Fe4OF6 (C2/c) | r²SCAN+U | bulk modulus 117 GPa
LaWO4Cl (Pnma) | r²SCAN | bulk modulus 76 GPa
Ti2AlB2 (P-6m2) | r²SCAN | bulk modulus 166 GPa
Ca2ClP (R-3m) | r²SCAN | bulk modulus 39 GPa
Cu4Ga4YZn4 (I4/mmm) | r²SCAN | bulk modulus 113 GPa
ordered Mg0.8Cd0.2Se (R3m) | r²SCAN | bulk modulus 50 GPa
Y3ThAs4 (Cmmm) | r²SCAN | bulk modulus 88 GPa
Heusler Rh2CuSn (Fm-3m) | r²SCAN | bulk modulus 200 GPa
Mg7Nd2 (R-3m) | r²SCAN+rVV10 | bulk modulus 41 GPa
NV3Zn2 (P4132) | r²SCAN | bulk modulus 210 GPa
CuFNbO3 (P-1) | r²SCAN+U+rVV10 | bulk modulus 101 GPa
Mg7Al22O40 (Cm) | r²SCAN | bulk modulus 203 GPa